| Crystal | Space group | Method | Largest atomic moment [μB] | Magnetisation [T] | Size of the spin polarisation at Fermi level [%] | Lead of parallel spins over the best other order [meV per magnetic atom] |
|---|---|---|---|---|---|---|
| Ni$_6$H | No. 148 | DFT (r2SCAN) | 0.67 | 0.67 | 74 | 20 |